crystal & symmetry & system & functional & remark & result \\
\hline
gaseous IrH(PF3) & - & name: hydrido(trifluorophosphine)iridium & ωB97X-D3(BJ) & - & Hirshfeld charge on the Ir atom -0.03 e; Hirshfeld charge on the H atom -0.02 e; Hirshfeld charge on the trifluorophosphine ligand 0.05 e \\
adsorbate-free Ru(0001) surface & - & ordered monolayer of the thiol C11H25NS (R-SH → RS* + ½ H2, R = 11-aminoundecyl), 4.54 molecules per nm², 2 per cell & BEEF-vdW on rev-vdW-DF2 geometries & not checked against measurements & reaction energy per molecule (from the uncoated surface and the gas, negative if favourable) -2.49 eV; work function of the uncoated surface 5.23 eV \\
amorphous InGaZnO4 with 6.9 OH per nm² & - & surface Ga atom (bonded to 3 O, and to O of the adsorbate; 1.3 Å below the adsorbate-free surface's top heavy atom) beside intact adsorbed hexafluoroacetylacetone (enol), coverage 0.86 per nm² & PBEsol ΔSCF on r2SCAN+rVV10 geometries & its lab check passed, but had no case like this; one small patch, and a learned potential made the glass; the surface is metastable, as it has a lower form; its calibration, in a metal, may not carry over; at best metastable, as a reacted form is lower; a bond of the surface opens & core-level Ga 2p3/2 binding energy (from the vacuum level of the adsorbate-free surface, calibrated to one measured line) 1122.32 eV \\
elementary step SiCl2* → SiCl* + Cl* on Si-covered Rh(111) with 15.9 preadsorbed Si atoms per nm² & - & 1.01 nm² cell & harmonic transition-state theory on rev-vdW-DF2 & this method missed its lab check on clean surfaces' barriers & log10 of the forward rate constant in s⁻¹ (200 °C) 8.2; log10 of the forward rate constant in s⁻¹ (300 °C) 8.9; log10 of the forward rate constant in s⁻¹ (400 °C) 9.4; log10 of the backward rate constant in s⁻¹ (300 °C, per site at unit coverages) 10.9; log10 of the reaction probability per collision from the gas (300 °C) 0.0 \\
monoclinic HfO2 & P21/c & Cu on Hf's site, net spin 1 μB at charge 0 and 2 μB at charge -1, in a metastable form at charge -1 & r2SCAN & the same atoms are lower as another defect; a lower electronic state was found; one vibration describes it poorly; from an extrapolated curve; such barriers missed their lab check, and real ones can be far lower & Marcus capture barrier (electron capture at charge 0) 1.50 eV \\
the gas-phase dissociation MgCl(SMe)⁻ → MgCl + SMe⁻ & - & - & ωB97M-V//ωB97X-D3(BJ) & not checked against measurements & dissociation energy at 0 K 2.30 eV \\
ruthenium aluminide (RuAl) & Pm-3m & freestanding 1.04-nm-thick (100)-oriented thin film, 7 atomic layers, both faces Al-terminated, with 5.6 F atoms/nm² adsorbed in an ordered layer on the top face, 300 K, current along [011] & r2SCAN & not checked against measurements & ballistic conductance per width 11.7 G₀/nm; ballistic conductance per cross-sectional area 0.866 ×10¹⁵ S/m²; ratio to the bulk's ballistic conductance per area 0.636; ratio to the bulk's conductivity (at the same constant relaxation time) 0.595; ratio to the clean film's ballistic conductance (along the same crystal direction) 1.16 \\
bare buckled-dimer Si(100), p(2×2) cell, following fluorine adsorption to 5.1 × 10¹⁴ cm⁻² & - & reaction HF(g) → F(surface) + 1/2 H2(g), 1.18 nm² cell & HSE06//r2SCAN+rVV10 & r2SCAN+rVV10 missed its lab check on metals & mean reaction energy (from zero up to this coverage) -1.87 eV \\
surface-bound Al(CH3)2I on aluminum-terminated Al3Ti(110) & - & - & r2SCAN+rVV10//rev-vdW-DF2 & the same calculation in rev-vdW-DF2 missed its lab check on binding energies; an adsorbate has partly split; some starts fell apart, so it may be short-lived & harmonic free energy of adsorption at 10 Pa (200 °C) 0.00 eV; harmonic free energy of adsorption at 10 Pa (300 °C) 0.28 eV; harmonic free energy of adsorption at 10 Pa (400 °C) 0.55 eV \\
a-Ga-Zn-O (cation ratio Ga:Zn = 5:1) & - & Ga atom (bonded to 5 O; to 4 O without the defect; 3.99 Å from the defect) at an O vacancy holding one H (charge +1; as H on metal; the missing O was bonded to 3 Ga; nearest metals Ga at 1.7 Å, Ga at 1.8 Å, Ga at 2.2 Å, Ga at 3.5 Å and Ga at 3.5 Å) & HSE06 on r2SCAN geometries & such values missed their lab check; a learned potential made the glass; the sign means little, as η is near 1 & quadrupole coupling C_Q of ⁷¹Ga -15.5 MHz \\
otherwise H-covered Ge(001)-2×1 & - & reaction SiH2Cl2(g) → SiH2Cl* + Cl* (dissociative adsorption; SiH2Cl goes to the Ge atom and Cl to the Si atom) at the two atoms of one dimer (bare Ge and bare Si), 2.56 nm² cell & RPBE//r2SCAN+rVV10 & r2SCAN+rVV10 missed its lab check on barriers; a barrierless path may exist & activation barrier (from the adsorbed state) 0.22 eV; transition-state energy (relative to the separated reactants) 0.34 eV; reverse barrier 1.54 eV; overall barrier (largest rise from any state to a later one) 0.34 eV \\
adsorbed acetylacetonate decomposing to CH3CCHC(CH3)O* + O* on an Al/Ir-terminated IrAl(110) slab & - & acac: acetylacetonate & optB88-vdW//rev-vdW-DF2 & the same calculation in rev-vdW-DF2 missed its lab check & activation barrier from the adsorbed reactant 0.25 eV \\